Computed values

Crystal; Space group; System; Theory; Remark; Result
monoclinic Al3In4P4As3; Cm, monoclinic; S_As (site 2 of 3), substituted fraction x = 1/9; HSE06; -; "calculated widest gap in the density of states around EF 1.488 eV; calculated E_LUMO − E_HOMO 0.000 eV"
orthorhombic CuV12Ge3; Pmmm, orthorhombic; neutral Cu_V (site 3 of 5), 32-atom simulation cell; r2SCAN+D3(BJ); -; DOS near EF (about ±0.4 eV) 1.110 states/eV per atom
rhombohedral Zn2CdS2Se(11-20) surface; R3m, rhombohedral; 9.8 Å thick film; MVS; -; calculated energy gap 2.82 eV
monoclinic WYO4; C2/c, monoclinic; neutral V_W, 24 atoms per supercell, pure elements as reference; BLYP; doubtful: it includes the strain energy of another functional's geometry; formation energy E_f 5.02 eV
trigonal MoW3TaN5; P3m1, trigonal; neutral W_Mo, 40-atom simulation cell; r2SCAN+D3(BJ)-ATM; doubtful: the cells may differ in a second way, such as a distortion that only some of them made, so their differences needn't come from the stated change; DOS near EF (about ±0.4 eV) 0.416 states/eV per atom
Ruddlesden–Popper TiPrNaO4; -; -; r²SCAN; -; largest single-site spin moment (m_max) 1.905 Bohr magnetons
monoclinic BiYLi2Te4; P2/m, monoclinic; neutral V_Y, 32 atoms per supercell, pure elements as reference; r2SCAN+D3(BJ); doubtful; formation energy E_f 7.04 eV
SrAu4In; F-43m; -; PBEsol; doubtful: two programs disagree under PBEsol; optical constant n at 193 nm 1.366
trigonal In6Cu3Co; P3m1, trigonal; -; PBEsol; -; lowest zone-center optical phonon frequency (negative if imaginary) 51.42 cm^-1
cubic perovskite SrFeO3; Pm-3m; neutral Sr vacancy, 35-atom cell, from the pure elements; PBEsol; -; formation energy E_f 8.09 eV
rhombohedral ordered Cd0.5Zn1.5SnO4; R-3m, rhombohedral; neutral Cd_Zn, 28 atoms per supercell, pure elements as reference; WC; doubtful: it includes the strain energy of another functional's geometry; formation energy E_f 1.15 eV
orthorhombic VNb2ZrN4(100) surface; Imm2, orthorhombic; 4.5 Å thick film; HSE06; -; calculated energy gap 0.00 eV
rhombohedral Al6Ti7; R-3m, rhombohedral; neutral Ti_Al, 52-atom simulation cell; PBEsol; -; DOS near EF (about ±0.4 eV) 0.903 states/eV per atom
zinc-blende AlSb; -; Se_Al, substituted fraction x = 1/27; PBEsol; doubtful; substitution energy E_sub 1.79 eV
monoclinic Mn2MgCl6; C2/m, monoclinic; neutral V_Cl (next to 2 Mg and 1 Mn), 36-atom simulation cell; r2SCAN+rVV10; "not the ground state; doubtful: the run may have ended in a false, metastable or unconverged electronic or spin state"; total magnetization of the cell 39 Bohr magnetons
YScInN3; Pmmn; (010) surface, 4.7 Å film; HSE06; -; specific surface energy 0.93 J m-2